Calculated properties

| compound | space group | case | theory | remark | result |
|---|---|---|---|---|---|
| Pd2PtTe6 | C2/m, no. 12 | - | r2SCAN+rVV10 | - | EFG V_zz (Pt) 7.18 ×10²¹ V/m²; η of the EFG at Pt 0.10 |
| IrPd2Al2 | Cmmm | 193Ir Mössbauer spectrum | r2SCAN meta-GGA | - | iridium quadrupole splitting Δ 1.33 mm/s; EFG V_zz (Ir) 8.56 ×10²¹ V/m²; η of the EFG at Ir 0.17 |
| LaCoNi | P-6m2, no. 187 | - | r2SCAN meta-GGA | With all its spins parallel, the crystal lies 34 meV per spin above this order in r2SCAN, which is far less than in the model. So its spins don't follow the model, and none of these values can be relied on | T_CW -223 K |
| SnI2 | C2/m, no. 12 | - | HSE06 with spin–orbit coupling | - | intrinsic conductivity normalised by the scattering time τ along the axis of highest σ at 900 K 3.1e-05 ×10¹⁸ per Ω m s; σ_2/τ (undoped, 900 K) 1.5e-05 ×10¹⁸ per Ω m s; undoped σ/τ along the least conducting axis at 900 K 1.5e-05 ×10¹⁸ per Ω m s |
| YAgSe2 | P212121 | interstitial Se | r2SCAN with HSE06 band edges | further charges may be stable | transition level ε(0/2−) measured from the VBM 1.25 eV; transition level ε(0/2−) measured down from the CBM 0.80 eV |
| CaAu2In5 | Immm, no. 71 | - | r2SCAN meta-GGA | - | magnitude of C_Q(Au) 130 MHz; position of the highest-frequency peak in the gold NQR spectrum 67.9 MHz |
| BaCa2RhO5 | Immm, no. 71 | - | r2SCAN with spin–orbit coupling | - | magnetocrystalline anisotropy energy per unit volume 0.062 MJ/m³; magnetic anisotropy energy (MAE) 0.048 meV per magnetic atom |
| Sr2PdPt2 | C2/c, no. 15 | - | r2SCAN meta-GGA | - | EFG V_zz (Pt) 27.1 ×10²¹ V/m²; η of the EFG at Pt 0.84 |
| P-6m2 InSe(0001) on Fm-3m PbS(111) | - | - | r2SCAN+rVV10 with HSE06 band edges | this method missed its lab check | conduction band discontinuity ΔE_c (positive if higher in InSe) -0.27 eV |
| Ba2Mg4AuGe3 | P-4m2 | - | r2SCAN meta-GGA | - | magnitude of C_Q(Au) 455 MHz; position of the highest-frequency peak in the gold NQR spectrum 228 MHz |
| CeAuZn | Pnma | 197Au Mössbauer spectrum | r2SCAN meta-GGA | - | gold quadrupole splitting Δ 3.69 mm/s; EFG V_zz (Au) 34.8 ×10²¹ V/m²; η of the EFG at Au 0.01 |
| La6PN4 | Cmcm, no. 63 | - | r2SCAN meta-GGA | - | average volume per atom 21.2 Å^3/atom |
| BaMg3Au | P21/m, no. 11 | - | r2SCAN meta-GGA | - | EFG V_zz (Au) 21.6 ×10²¹ V/m²; η of the EFG at Au 0.94 |
| O3-NaRhO2 | R-3m, no. 166 | Ca_Na, defect formation energy minimized over growth conditions | r2SCAN with HSE06 band edges | further charges may be stable | formation energy with the Fermi level at midgap 0.79 eV |
| CuFeIrO6 | C2/c, no. 15 | Mössbauer hyperfine parameters of 193Ir | r2SCAN meta-GGA | - | iridium quadrupole splitting Δ 2.27 mm/s; EFG V_zz (Ir) 13.9 ×10²¹ V/m²; η of the EFG at Ir 0.60 |
| Ca3Cu2 | Cmc21, no. 36 | - | r2SCAN+rVV10 | - | width of the energy range where the principal components of Re ε differ in sign 0.00 eV |
| NbAuAl | I4mm | - | r2SCAN meta-GGA | - | EFG V_zz (Au) -7.75 ×10²¹ V/m²; η of the EFG at Au 0.00 |
| ordered Ge0.25Si0.75O2 | P3221, no. 154 | Sb_Ge | r2SCAN with HSE06 band edges | - | transition level ε(+/0) measured from the VBM 3.67 eV; transition level ε(+/0) measured down from the CBM 3.30 eV; transition level ε(0/−) measured from the VBM 4.43 eV; transition level ε(0/−) measured down from the CBM 2.54 eV |
| Sr2Pt3Si5 | Ibam, no. 72 | - | r2SCAN meta-GGA | - | elastic stiffness constant C55 37.5 GPa |
| ordered Mg0.125Zn0.875O | Cm, no. 8 | - | GW (G0W0 from r2SCAN) | - | calculated energy gap 3.53 eV |
| cubic Laves phase NbCo2 | - | - | r2SCAN meta-GGA | - | spin wave stiffness D 458 meV Å²; A_exch 16 pJ/m |
| CuAuF6 | R-3, no. 148 | at T = 300 K | r2SCAN meta-GGA | - | κ_L along a 5.8 W m⁻¹ K⁻¹; κ_ph ∥ b 5.8 W m⁻¹ K⁻¹; lattice thermal conductivity along [001] 9.0 W m⁻¹ K⁻¹ |
| Cu4SiP8 | I41/a, no. 88 | O_P, Wyckoff site 16f, x = 0.09, y = 0.14, z = 0.37 | HSE06 hybrid DFT | - | transition level ε(+/−) measured from the VBM 0.95 eV; transition level ε(+/−) measured down from the CBM 0.97 eV |
| Y5Mg4Pt2 | Pbam, no. 55 | - | r2SCAN meta-GGA | - | EFG V_zz (Pt) 27.4 ×10²¹ V/m²; η of the EFG at Pt 0.61 |